Within rev-vdW-DF2//r²SCAN+rVV10, the reaction Zr* + 4 F* + 2 CH4(g) → Zr vacancy + ZrF2(CH3)2(g) + 2 HF(g) at a top Zr atom (originally bonded to already come out onto the surface, 6.4 Å from its site, and has 6 F) on fluorinated m-ZrO2(-111), F areal density 18.0 × 10¹⁴ cm⁻² (reconstructed surface, 1.33 nm² cell) (remark: r2SCAN+rVV10 missed its lab check on which materials etch; the surface has many rebuilt forms, and lower ones may exist; the surface is metastable, as it has a lower form) is found to have an overall reaction energy per atom removed of 6.78 eV.

Within ωB97M-V//r²SCAN+rVV10, the etch reaction SnF4(s) + HNMe2(g) → SnF3(NMe2)(g) + HF(g) of bulk SnF4 (I4/mmm) (remark: only r2SCAN+rVV10 has a lab check's verdict) is found to have an overall reaction energy per atom removed of 2.25 eV.